CsKMnCl₄ in P2₁/m | HSE06 | calculated minimum direct band gap: 5.34 eV
Bi₂Ge₃O₉ in P6₃/m | r2SCAN | shear modulus G: 35.0 GPa | elastic modulus (E): 85.0 GPa | Poisson coefficient: 0.22 | crystal density: 6.16 g/cm³ | bulk modulus B: 49.7 GPa | universal anisotropy index A^U: 0.32
RbCaVS₄ in P2₁/m | r2SCAN+rVV10 | conduction-band density-of-states effective mass: 2.2 m_e | conduction band effective density of states Nc at 300 K: 8e+19 cm^-3 | splitting between the lowest and second-lowest conduction bands: 0.24 eV | valence-band hole effective mass: 1.2 m_e | hole density-of-states effective mass: 3.5 m_e | NV (300 K): 1.7e+20 cm^-3
ScFeRhIr in F4̄3m | r2SCAN | mean Bader charge on scandium atoms: 1.60 e | mean Bader charge on iron atoms: 0.66 e | mean Bader charge on rhodium atoms: -0.84 e | mean Bader charge on iridium atoms: -1.43 e
YPt2In in Amm2 | r2SCAN | DOS at the Fermi level: 0.31 per eV per atom
Tl2MgO4 in Imma | r2SCAN | per-atom electron population of the occupied Tl(6s) states: 0.8 | normalized first moment of the occupied Tl 6s projected density of states about the VBM: -5.21 eV | per-atom electron population of the occupied Tl(6p) states: 0.8 | normalized first moment of the occupied Tl 6p projected density of states about the VBM: -2.83 eV | per-atom electron population of the occupied O(2p) states: 5.1 | normalized first moment of the occupied O 2p projected density of states about the VBM: -2.06 eV
Ba₄AgTa₃O₁₂ in Im3̄m | r2SCAN | bulk modulus K: 144 GPa
MgAlO(AsO₄) in C2/c | r2SCAN | per-atom electron population of the occupied Al(3p) states: 0.7 | normalized first moment of the occupied Al 3p projected density of states about the VBM: -4.63 eV | per-atom electron population of the occupied As(4s) states: 0.5 | normalized first moment of the occupied As 4s projected density of states about the VBM: -9.77 eV | per-atom electron population of the occupied As(4p) states: 1.2 | normalized first moment of the occupied As 4p projected density of states about the VBM: -5.96 eV
Fr2KScCl6 in Fm-3m | r2SCAN+rVV10 shifted to the HSE06 gap | direct absorption onset at α = 10 μm⁻¹: 5.99 eV | α_dir(589 nm): 0.00 per μm | ideal solar cell efficiency for a 0.5 μm thick absorber with direct absorption only: 0.0 %
CeMnNi4 in F-43m | r2SCAN | magnetic moment on the cerium atom: -0.41 Bohr magnetons | magnetic moment on the manganese atom: 4.12 Bohr magnetons | magnetic moment on the nickel atom: 0.41 Bohr magnetons
MgSO₃ in P2₁/c | r2SCAN | m* of holes at 8° from the normal to (100): 2.7 m_e | effective hole mass parallel to b: 11 m_e | hole effective mass at 8° from the c axis: 12 m_e
CuNb₃O₈ in P2₁/c | r2SCAN | ratio of bulk to shear moduli (K/G): 2.56 | P-wave velocity VP: 6.17 km s⁻¹ | shear sound velocity: 3.13 km s⁻¹ | average sound speed v_avg: 3.50 km s⁻¹ | Debye temperature θD: 461 K | κL,min: 1.4 W m⁻¹ K⁻¹
FeTc₂F₈ in P1̄ | HSE06 | max. abs. magnetic moment per Fe atom (within atomic spheres): 3.48 Bohr magnetons | max. abs. magnetic moment per Tc atom (within atomic spheres): 1.16 Bohr magnetons
FeGaF6 in R-3 | r2SCAN+U | elastic constant C11: 79.0 GPa | elastic constant C12: -22.9 GPa | elastic constant C13: 31.8 GPa | elastic constant C33: 126 GPa | elastic constant C44: 65.8 GPa | elastic constant C14: -29.7 GPa
Ba₇Sc(BO₃)₆ in R3̄ | HSE06 | calculated band gap Eg: 0.0 eV
BaNiAs₂ in Fmm2 | r2SCAN | Ba 5d projected DOS at the Fermi level (states/eV per Ba atom): 0.32 | Ni 3d projected DOS at the Fermi level (states/eV per Ni atom): 0.87 | As 4s projected DOS at the Fermi level (states/eV per As atom): 0.012 | As 4p projected DOS at the Fermi level (states/eV per As atom): 0.34